Computed values

## a single Si adatom on Pt(100)
transition-state theory on r²SCAN+rVV10 results
remark: this method missed its lab check on barriers
rate per path of hopping in the easiest direction (25 °C): 1.7e-14 s⁻¹
rate per path of hopping in the easiest direction (100 °C): 3.9e-09 s⁻¹
rate per path of hopping in the easiest direction (250 °C): 0.0051 s⁻¹
rate per path of hopping in the easiest direction (400 °C): 13 s⁻¹

## rutile titanium(IV) oxide, $\mathrm{N_{i}}$ center
r²SCAN with HSE06 band edges results
remark: a lower state may be missing; a charge may not be stable; the host's gap is unsure
transition level above valence band (+3/-1): 1.82 eV
transition level below conduction band (+3/-1): 1.56 eV